## monoclinic PdRuTe₄ in P2₁/c
r²SCAN results
dNN(Ru–Te): 2.64 Å
dNN(Pd–Te): 2.75 Å

## orthorhombic La₅ScAg₆ in Immm
r²SCAN results
real relative permittivity (n² − k²) at 633 nm: -3.9
imaginary permittivity ε″ at 633 nm: 11

## MnCo3N in Pm-3m
r²SCAN results
mean Bader basin volume V_Bader of Mn: 11.5 Å3
mean Bader basin volume V_Bader of Co: 11.1 Å3
mean Bader basin volume V_Bader of N: 7.8 Å3

## orthorhombic CaCo(AsO₄)(OH) in P2₁2₁2₁
r2SCAN+U results
ratio of bulk modulus to shear modulus: 2.00
vl: 6.23 km/s
transverse elastic wave velocity vt: 3.41 km/s
mean sound speed: 3.80 km/s
Debye temperature θD: 508 K
lower limit of lattice thermal conductivity: 1.5 W m-1 K-1

## monoclinic C₇H₉Cl₂GaN in C2/m
r2SCAN + SOC results
r²SCAN energy gap with spin-orbit interaction: 3.37 eV

## tetragonal Fe₂Rh₉Cu in P4/mmm
r²SCAN results
highest spin moment in any atom-centred sphere: 3.37 μ_B

## In2SnSe4 in P-42m
r2SCAN+rVV10 results
mean atoms-in-molecules (AIM) charge on In: 1.12 e
mean atoms-in-molecules (AIM) charge on Sn: 0.92 e
mean atoms-in-molecules (AIM) charge on Se: -0.79 e

## orthorhombic AuGe₂SiP₄ in Fmm2
r²SCAN results
enthalpy of formation: -0.04 eV/atom